Formula, Space group, System, Functional, Remark, Result
ordered Mg0.5Cd0.5Te, P3m1, hole self-trapping, r2SCAN+rVV10, no self-trapped carrier was found, polaron binding energy 0.00 eV
WLu2O6, P212121, hole self-trapping, r²SCAN, -, polaron binding energy 0.93 eV; energy level above the valence band maximum 2.25 eV; energy cost of the lattice distortion 1.32 eV; hopping barrier 0.48 eV
Be2Ge2AsP3, C2, self-trapped hole, r²SCAN, no self-trapped carrier was found, polaron binding energy 0.00 eV
Ti2In2O7, C2/m, hole self-trapping, r²SCAN, -, polaron binding energy 0.47 eV; energy level above the valence band maximum 1.70 eV; energy cost of the lattice distortion 1.23 eV; hopping barrier 0.32 eV
Al2Ag2Te3S, C2, hole self-trapping, r2SCAN+rVV10, no self-trapped carrier was found, polaron binding energy 0.00 eV
ordered Sn0.75Ge0.25O2, Immm, electron trapped by its own lattice distortion, r²SCAN, no self-trapped carrier was found, polaron binding energy 0.00 eV
laurite (ruthenium disulphide), -, hole self-trapping, r²SCAN, no self-trapped carrier was found, polaron binding energy 0.00 eV
Co5Ta4As5, I-4, electron trapped by its own lattice distortion, r²SCAN, no self-trapped carrier was found, polaron binding energy 0.00 eV
actinium trichloride, P63/m, electron trapped by its own lattice distortion, r2SCAN+rVV10, -, polaron binding energy 0.11 eV; level position below the CBM 1.10 eV; energy cost of the lattice distortion 0.99 eV
CaMgAsO4F, C2/c, electron trapped by its own lattice distortion, r²SCAN, -, polaron binding energy 0.97 eV; level position below the CBM 3.55 eV; energy cost of the lattice distortion 2.58 eV; hopping barrier 0.90 eV
C14H13N5O5, P-1, electron trapped by its own lattice distortion, r2SCAN+rVV10, -, polaron binding energy 0.28 eV; level position below the CBM 0.63 eV; energy cost of the lattice distortion 0.35 eV
monazite-type strontium selenate, -, hole self-trapping, r²SCAN, -, polaron binding energy 1.01 eV; energy level above the valence band maximum 2.79 eV; energy cost of the lattice distortion 1.78 eV